First-principles data

With r²SCAN+rVV10, we obtain for the reaction AsH3(g) → AsH2* + H* (dissociative adsorption) at the two atoms of one dimer (bare Ge and bare Ge) on clean Si(001)-2x1 (2.36 nm² surface cell) a ZPE(TS) − ZPE(separated reactants) of -0.03 eV and a zero-point energy correction to the reaction energy from the separated reactants to the product of 0.05 eV. With r²SCAN+rVV10, we obtain for the etch step (*O)2SiF2 + HCl(g) + H2O(g) → (*O)SiClF2 + *OH + H2O(g) (HCl breaking the Si-O back bond, with H2O as the proton's relay) on hydroxylated α-quartz SiO$_2$(0001) (9.7 geminal silanols/nm²) (1.44 nm² surface cell) (remark: the saddle covers only a later part of the step) a ΔZPE (separated reactants → TS) of 0.25 eV. Calculations on the reaction Si-C + H2O → Si-OH + H-C of one molecule with one Si-C bond in amorphous SiCN:H with a hydrogen content of 39 at.% (simulation cell Si$_{36}$N$_{22}$C$_{28}$H$_{54}$) (attack at Si bearing 1 N and 3 C, at one 1.91 Å bond selected for a low-energy TS, leaving C attached to 4 Si with its other bonds at 99°, 102° and 108° to this one) with r²SCAN+rVV10 (remark: the glass is a bond-switching model; other bonds change too; the highest of 3 saddles; rough, as the saddle's unstable mode wasn't resolved) yield a ZPE of the transition state minus that of the free gas and the empty glass of 0.09 eV. Calculations on the reaction Si-O + NH3 → Si-NH2 + H-O of one molecule with one Si-O bond in amorphous SiO2 with one OH group to six Si (modelled as Si36O75H6) (at one 1.61 Å bond picked as typical, with the attacked Si bonded to 4 O, and the leaving O to 2 Si at an angle of 134° to the bond) with r²SCAN+rVV10 (remark: the glass is a bond-switching model; rough, as the saddle's unstable mode wasn't resolved) yield a ZPE of the transition state minus that of the free gas and the empty glass of 0.11 eV.